hexagonal Lu-Cd compound LuCd2 in P6/mmm, No. 191, r²SCAN geometry
functional: HSE06 + Boltzmann transport with a constant relaxation time
remark: the same calculation in r2SCAN missed its lab check on Hall coefficients for a constant mean free path; the lattice has imaginary phonons at 295 K in one or more functionals; the mean Hall coefficient's sign depends on the scattering that is assumed
normal Hall coefficient at 295 K (low field along a, negative for n-type conduction): -0.997 ×10⁻¹⁰ m³/C
normal Hall coefficient at 295 K in a weak magnetic field parallel to c (negative for n-type conduction): 2.30 ×10⁻¹⁰ m³/C
direction-averaged ordinary low-field Hall coefficient R_H at 295 K (negative for electrons): 0.103 ×10⁻¹⁰ m³/C

cubic Au-Cd compound Au3Cd in Pm-3m, No. 221, r²SCAN geometry
functional: LAK + Boltzmann transport with a constant relaxation time
remark: the same calculation in r2SCAN missed its lab check on Hall coefficients for a constant mean free path
initial slope dρ_H/dB of the ordinary Hall resistivity at 295 K (negative if electron-like): -0.377 ×10⁻¹⁰ m³/C

AlB2-type LuB2 in P6/mmm, r2SCAN structure
functional: HSE06 + Boltzmann transport with a constant relaxation time
remark: the same calculation in r2SCAN missed its lab check on Hall coefficients for a constant mean free path
normal Hall coefficient at 295 K (low field along a, negative for n-type conduction): 0.680 ×10⁻¹⁰ m³/C
normal Hall coefficient at 295 K in a weak magnetic field parallel to c (negative for n-type conduction): -0.623 ×10⁻¹⁰ m³/C
direction-averaged ordinary low-field Hall coefficient R_H at 295 K (negative for electrons): 0.245 ×10⁻¹⁰ m³/C

YPtAl in Pnma, r2SCAN structure, axes b < a < c
functional: HSE06 + Boltzmann transport with a constant relaxation time
remark: the same calculation in r2SCAN missed its lab check on Hall coefficients for a constant mean free path; the mean Hall coefficient's sign depends on the scattering that is assumed
normal Hall coefficient at 295 K (low field along a, negative for n-type conduction): 3.97 ×10⁻¹⁰ m³/C
ordinary Hall coefficient for B ∥ b and ω_cτ ≪ 1 at 295 K (R_H < 0 for electrons): -0.780 ×10⁻¹⁰ m³/C
normal Hall coefficient at 295 K in a weak magnetic field parallel to c (negative for n-type conduction): 4.26 ×10⁻¹⁰ m³/C
direction-averaged ordinary low-field Hall coefficient R_H at 295 K (negative for electrons): 2.48 ×10⁻¹⁰ m³/C

Pd15P2 in R-3, r2SCAN structure
functional: HSE06 + Boltzmann transport with a constant mean free path
remark: the same calculation in r2SCAN missed its lab check; the mean Hall coefficient's sign depends on the scattering that is assumed
normal Hall coefficient at 295 K (low field along a, negative for n-type conduction): 1.15 ×10⁻¹⁰ m³/C
normal Hall coefficient at 295 K in a weak magnetic field parallel to c (negative for n-type conduction): -0.374 ×10⁻¹⁰ m³/C
direction-averaged ordinary low-field Hall coefficient R_H at 295 K (negative for electrons): 0.639 ×10⁻¹⁰ m³/C

B2 IrAl in Pm-3m, No. 221, r²SCAN geometry
functional: HSE06 + Boltzmann transport with a constant mean free path
remark: the same calculation in r2SCAN missed its lab check; the mean Hall coefficient's sign depends on the scattering that is assumed
initial slope dρ_H/dB of the ordinary Hall resistivity at 295 K (negative if electron-like): -4.96 ×10⁻¹⁰ m³/C

hexagonal ScRu6P4 (scandium ruthenium phosphide) in P-6m2, No. 187, r²SCAN geometry
functional: r²SCAN + Boltzmann transport with a constant mean free path
remark: this method missed its lab check; a component's sign depends on the scattering that is assumed; the bands' parts of the mean Hall coefficient nearly cancel, so unequal scattering could change even its sign; so anisotropic that a polycrystal's value can lie far from the mean
normal Hall coefficient at 295 K (low field along a, negative for n-type conduction): 0.884 ×10⁻¹⁰ m³/C
normal Hall coefficient at 295 K in a weak magnetic field parallel to c (negative for n-type conduction): -0.451 ×10⁻¹⁰ m³/C
direction-averaged ordinary low-field Hall coefficient R_H at 295 K (negative for electrons): 0.439 ×10⁻¹⁰ m³/C

γ-TiCu
functional: PBEsol + Boltzmann transport with electron-phonon scattering
remark: the same calculation in r2SCAN missed its lab check on Hall coefficients for a constant mean free path
normal Hall coefficient at 295 K (low field along a, negative for n-type conduction): 1.07 ×10⁻¹⁰ m³/C
normal Hall coefficient at 295 K in a weak magnetic field parallel to c (negative for n-type conduction): 0.460 ×10⁻¹⁰ m³/C
direction-averaged ordinary low-field Hall coefficient R_H at 295 K (negative for electrons): 0.866 ×10⁻¹⁰ m³/C
lattice-scattering-limited Hall mobility at 295 K based on averages over directions: 5.3 cm²/(V s)

parkerite-type Ni3Bi2S2, DFT structure at the r2SCAN level, a axis longest and c shortest
functional: HSE06 + Boltzmann transport with a constant mean free path
remark: the same calculation in r2SCAN missed its lab check
direction-averaged ordinary low-field Hall coefficient R_H at 295 K (negative for electrons): 1.53 ×10⁻¹⁰ m³/C

cementite-type Pd3P, r2SCAN-relaxed structure, c < a < b
functional: r²SCAN + spin-orbit coupling + Boltzmann transport with a constant relaxation time
remark: the same calculation in r2SCAN missed its lab check on Hall coefficients for a constant mean free path
normal Hall coefficient at 295 K (low field along a, negative for n-type conduction): 0.689 ×10⁻¹⁰ m³/C
ordinary Hall coefficient for B ∥ b and ω_cτ ≪ 1 at 295 K (R_H < 0 for electrons): -0.643 ×10⁻¹⁰ m³/C
normal Hall coefficient at 295 K in a weak magnetic field parallel to c (negative for n-type conduction): -1.69 ×10⁻¹⁰ m³/C
direction-averaged ordinary low-field Hall coefficient R_H at 295 K (negative for electrons): -0.548 ×10⁻¹⁰ m³/C

tetragonal LaIrAs (lanthanum iridium arsenide) in I4_1md, No. 109, r²SCAN geometry
functional: r²SCAN + spin-orbit coupling + Boltzmann transport with a constant relaxation time
remark: the same calculation in r2SCAN missed its lab check on Hall coefficients for a constant mean free path; a component's sign depends on the scattering that is assumed
normal Hall coefficient at 295 K (low field along a, negative for n-type conduction): 2.93 ×10⁻¹⁰ m³/C
normal Hall coefficient at 295 K in a weak magnetic field parallel to c (negative for n-type conduction): -0.785 ×10⁻¹⁰ m³/C
direction-averaged ordinary low-field Hall coefficient R_H at 295 K (negative for electrons): 1.69 ×10⁻¹⁰ m³/C

fcc silver, r²SCAN geometry
functional: LAK + Boltzmann transport with a constant mean free path
remark: the same calculation in r2SCAN missed its lab check
initial slope dρ_H/dB of the ordinary Hall resistivity at 295 K (negative if electron-like): -0.733 ×10⁻¹⁰ m³/C